Simulation summary

tetragonal MoNTi(110) surface [I4$_{1}$md, tetragonal] (5.9 Å thin film) was studied in vdW-DF-C09, where its DOS near E$_{F}$ (about ±0.2 eV) equals 0.955 states/eV per atom.
Within PBE+rVV10L, cubic AlCoFeV(110) surface [F-43m, cubic] (7.9 Å thin film) is found to have a DOS near E$_{F}$ (about ±0.2 eV) of 0.786 states/eV per atom and a highest spin magnetic moment among all atomic sites of 0.032 Bohr magnetons.
Within DFT (LDA), rhombohedral MgP$_{2}$Si [R-3m, rhombohedral] is found to have a DOS near E$_{F}$ (about ±0.2 eV) of 0.397 states/eV per atom and an average v$_{F}$ of 5.655 10⁵ m/s.
Within WC, FeB-type SiTi(010) surface (11.0 Å thin film) is found to have a DOS near E$_{F}$ (about ±0.2 eV) of 0.576 states/eV per atom.
monoclinic Cs$_{4}$FN [C2/m, monoclinic] was studied in DFT (PBE) (remark: doubtful), where its DOS near E$_{F}$ (about ±0.2 eV) equals 0.664 states/eV per atom.
monoclinic GeNi$_{2}$Si(010) surface [P2$_{1}$/m, monoclinic] (6.8 Å thin film) was studied in WC, where its DOS near E$_{F}$ (about ±0.2 eV) equals 0.438 states/eV per atom.
A film with its surfaces parallel to the (010) planes of IrNiSi$_{2}$ (film thickness ~12 Å, plane indexed on the ordered lattice, Co replacing the outermost Ir atoms) was studied in r2SCAN+rVV10, where its DOS near E$_{F}$ (about ±0.2 eV) equals 0.375 states/eV per atom.
face-centered cubic Ru(111) surface (19.6 Å thin film) was studied in r2SCAN+rVV10, where its DOS near E$_{F}$ (about ±0.2 eV) equals 1.159 states/eV per atom.
WC-type MoN(11-20) surface [P-6m2, hexagonal] (7.2 Å thin film) was studied in PBE+rVV10L, where its DOS near E$_{F}$ (about ±0.2 eV) equals 0.683 states/eV per atom.
A film with its surfaces parallel to the (001) planes of CuInNa$_{2}$P$_{2}$ (thickness ~7 Å, Hg replacing the outermost Na atoms) was studied in r2SCAN+D3(BJ), where its DOS near E$_{F}$ (about ±0.2 eV) equals 0.511 states/eV per atom.
Within BLYP, LaIrSi-type AsBaPt(001) surface (6.7 Å thin film) is found to have a DOS near E$_{F}$ (about ±0.2 eV) of 0.328 states/eV per atom.
monoclinic GeSi$_{3}$Zr$_{2}$(100) surface [C2, monoclinic] (6.7 Å thin film) was studied in DFT (LDA), where its DOS near E$_{F}$ (about ±0.2 eV) equals 0.561 states/eV per atom.
trigonal AlAs$_{2}$In(10-10) surface [P-3m1, trigonal] (6.7 Å thin film) was studied in DFT (LDA) (remark: doubtful), where its DOS near E$_{F}$ (about ±0.2 eV) equals 0.435 states/eV per atom.
Within rSCAN, the (110) surface of rock-salt InP [Fm-3m] (7.7 Å film) is found to have a DOS near E$_{F}$ (about ±0.2 eV) of 0.277 states/eV per atom.
The (100) surface of ThSb2 [P4/nmm] (10.9 Å film) was studied in DFT (r2SCAN), where its DOS near E$_{F}$ (about ±0.2 eV) equals 0.483 states/eV per atom.
Within optB86b-vdW, a film with its surfaces parallel to the (001) planes of Cd (thickness ~11 Å, Ag replacing the outermost Cd atoms) is found to have a DOS near E$_{F}$ (about ±0.2 eV) of 0.272 states/eV per atom.
Within DFT (PBE), 1T-PdTe$_{2}$ is found to have a DOS near E$_{F}$ (about ±0.2 eV) of 0.494 states/eV per atom and an average v$_{F}$ of 6.361 10⁵ m/s.
Within DFT (PBEsol), monoclinic TiW$_{6}$(110) surface [C2/m, monoclinic] (13.0 Å thin film) is found to have a DOS near E$_{F}$ (about ±0.2 eV) of 0.718 states/eV per atom.
Within DFT (PBE), orthorhombic B$_{4}$LuRu(010) surface [Pbam, orthorhombic] (17.1 Å thin film) is found to have a DOS near E$_{F}$ (about ±0.2 eV) of 0.250 states/eV per atom.
Within rev-vdW-DF2, tetragonal Ge$_{3}$IrLa(100) surface [I4mm, tetragonal] (4.5 Å thin film) is found to have a DOS near E$_{F}$ (about ±0.2 eV) of 0.660 states/eV per atom.
Within DFT (PBE), tetragonal CuRh$_{2}$(101) surface [I4/mcm, tetragonal] (5.5 Å thin film) is found to have a DOS near E$_{F}$ (about ±0.2 eV) of 1.794 states/eV per atom, a DOS spin polarization near E$_{F}$ of 0.03 % and a highest spin magnetic moment among all atomic sites of 0.184 Bohr magnetons.
The (111) surface of L12 Cu3Au [Pm-3m] (8.6 Å film) was studied in DFT (r2SCAN) (remark: doubtful: the k-mesh, or the interpolation on it, may be too coarse), where its DOS near E$_{F}$ (about ±0.2 eV) equals 0.191 states/eV per atom.
Within DFT (PBEsol), monoclinic GeSi$_{3}$Ti$_{2}$ [C2, monoclinic] is found to have a DOS near E$_{F}$ (about ±0.2 eV) of 0.365 states/eV per atom.
Within DFT (PBEsol), a film with its surfaces parallel to the (100) planes of Al$_{4}$Sr (thickness ~9 Å, Ba replacing the outermost Sr atoms) (remark: doubtful) is found to have a DOS near E$_{F}$ (about ±0.2 eV) of 0.449 states/eV per atom.